First-principles data

Ni3Rh3Sc2 [Pmmm] by r2SCAN → C44 103 GPa, C55 97.4 GPa, C66 110 GPa
TaO2 (tantalum dioxide) [P21/c] by r2SCAN → C46 -6.2 GPa
Ga3LaMg [Cmcm] by r2SCAN → C11 104 GPa, C12 33.8 GPa, C13 26.1 GPa, C22 142 GPa, C23 36.2 GPa, C33 145 GPa
Br4Li2Mg [Cmmm] by r2SCAN → C11 37.0 GPa, C12 14.1 GPa, C13 8.5 GPa, C22 37.2 GPa, C23 14.3 GPa, C33 56.2 GPa